Calculated properties

wurtzite SiGe / GFN1-xTB (tight binding) / shear modulus (VRH average): 38.04 GPa / polycrystalline Young's modulus (Hill): 97.74 GPa / energy relative to the Cm phase: 14.68 meV/atom
Zn₅SSe₂Te₂ (space group R3m, no. 160) / PET-MAD-S 1.6 (machine-learned potential) / shear modulus (VRH average): 27.92 GPa / polycrystalline Young's modulus (Hill): 71.92 GPa / second-order elastic constant C11: 98.36 GPa / second-order elastic constant C12: 36.81 GPa / second-order elastic constant C13: 32.57 GPa / second-order elastic constant C33: 108.5 GPa
Cu₂AlGaO₄ (space group P3̄m1, no. 164) / DFT-r2SCAN / shear modulus (VRH average): 76.29 GPa / polycrystalline Young's modulus (Hill): 200.7 GPa / second-order elastic constant C11: 286.0 GPa / second-order elastic constant C12: 88.24 GPa / second-order elastic constant C13: 100.4 GPa
ScPtCu₄ (space group F4̄3m, no. 216) / PET-OMat-S (machine-learned potential) / shear modulus (VRH average): 49.55 GPa / polycrystalline Young's modulus (Hill): 133.0 GPa / second-order elastic constant C11: 206.4 GPa / second-order elastic constant C12: 107.7 GPa / second-order elastic constant C44: 49.67 GPa
TiNiAl₂ (space group Pmc2₁, no. 26) / PET-OMat-S (machine-learned potential) / shear modulus (VRH average): 31.58 GPa / polycrystalline Young's modulus (Hill): 87.17 GPa / ν (Hill average): 0.380 / longitudinal sound velocity vl (polycrystalline): 5.944 km s⁻¹ / isotropic aggregate VS: 2.614 km s⁻¹ / Debye temperature from elastic wave velocities: 361.0 K
cubic NaNbO₃ / MACE-MPA-0 (machine-learned potential) / shear modulus (VRH average): 93.70 GPa / polycrystalline Young's modulus (Hill): 238.6 GPa / energy relative to the R3̄ phase: 38.23 meV/atom / ν (Hill average): 0.273 / longitudinal sound velocity vl (polycrystalline): 8.427 km s⁻¹ / isotropic aggregate VS: 4.709 km s⁻¹
MgHf₂O₅ (space group Cmcm, no. 63) / MACE-MPA-0 (machine-learned potential) / shear modulus (VRH average): 63.00 GPa / polycrystalline Young's modulus (Hill): 163.3 GPa / ν (Hill average): 0.296 / longitudinal sound velocity vl (polycrystalline): 5.549 km s⁻¹ / isotropic aggregate VS: 2.988 km s⁻¹ / Debye temperature from elastic wave velocities: 416.4 K
BaCaZr₂O₆ (space group P4/mmm, no. 123), same cell size and shape as BaSrZr₂O₆ / PET-OMat-S+D3(BJ) (machine-learned potential) / shear modulus (VRH average): 78.66 GPa / polycrystalline Young's modulus (Hill): 200.4 GPa / second-order elastic constant C11: 296.9 GPa / second-order elastic constant C12: 77.99 GPa / second-order elastic constant C13: 70.83 GPa / second-order elastic constant C33: 297.8 GPa
rock-salt ZnO (space group Fm-3m) / SevenNet-l3i5 (machine-learned potential) / shear modulus (VRH average): 60.03 GPa / polycrystalline Young's modulus (Hill): 161.3 GPa / second-order elastic constant C11: 227.9 GPa / second-order elastic constant C12: 143.5 GPa / second-order elastic constant C44: 76.05 GPa / ν (Hill average): 0.343 [experiment: ZnO (P63mc): Young's modulus = 123 GPa (298 K, isotropic average from single-crystal elastic constants), Poisson's ratio = 0.348 (ceramic, 298 K, 1.8% porosity); ZnO (wurtzite, P63mc): shear modulus = 45 GPa]
Cs₂LiLaF₆ (space group Fm3̄m, no. 225) / DFT-PBEsol / shear modulus (VRH average): 11.44 GPa / polycrystalline Young's modulus (Hill): 30.95 GPa / second-order elastic constant C11: 41.63 GPa / second-order elastic constant C12: 31.50 GPa / second-order elastic constant C44: 19.56 GPa
Li₂TaNbO₆ (space group Pmm2, no. 25) / MACE-MPA-0+D3(BJ) (machine-learned potential) / shear modulus (VRH average): 57.65 GPa / polycrystalline Young's modulus (Hill): 148.8 GPa / ν (Hill average): 0.290 / longitudinal sound velocity vl (polycrystalline): 6.238 km s⁻¹ / isotropic aggregate VS: 3.390 km s⁻¹ / Debye temperature from elastic wave velocities: 482.6 K
CoCuGa₂ (space group Pmn2₁, no. 31) / PET-OMat-S (machine-learned potential) / shear modulus (VRH average): 40.36 GPa / polycrystalline Young's modulus (Hill): 108.6 GPa
Sc2TaNbO8 (space group P1) / MACE-MPA-0 (machine-learned potential) / shear modulus (VRH average): 69.40 GPa / polycrystalline Young's modulus (Hill): 181.2 GPa / maximum zone-centre vibrational frequency of the computational cell: 813.0 1/cm / energy measured from that of the P2 ordering with an unlike-pair fraction of 75%: 35.13 meV/atom / ν (Hill average): 0.305 / longitudinal sound velocity vl (polycrystalline): 6.641 km s⁻¹
Sn₃N₄ (space group P31c, no. 159) / PET-OMat-S+D3(BJ) (machine-learned potential) / shear modulus (VRH average): 42.15 GPa / polycrystalline Young's modulus (Hill): 110.9 GPa / second-order elastic constant C11: 162.6 GPa / second-order elastic constant C12: 79.15 GPa / second-order elastic constant C13: 64.83 GPa / second-order elastic constant C33: 157.0 GPa [experiment: Sn3N4 (γ, spinel, Fd-3m): shear modulus = 64 GPa (nanoindentation)]
Ni₂FeMo (space group P4/mmm, no. 123) / PET-OMat-S (machine-learned potential) / shear modulus (VRH average): 90.69 GPa / polycrystalline Young's modulus (Hill): 236.9 GPa / second-order elastic constant C11: 365.5 GPa / second-order elastic constant C12: 76.24 GPa / second-order elastic constant C13: 160.7 GPa / second-order elastic constant C33: 311.5 GPa
Sc₃YIn₂Ga₃P₉ (space group P31m, no. 157) / MACE-MPA-0 (machine-learned potential) / shear modulus (VRH average): 35.94 GPa / polycrystalline Young's modulus (Hill): 95.13 GPa / second-order elastic constant C11: 140.5 GPa / second-order elastic constant C12: 61.94 GPa / second-order elastic constant C13: 65.17 GPa / second-order elastic constant C33: 143.9 GPa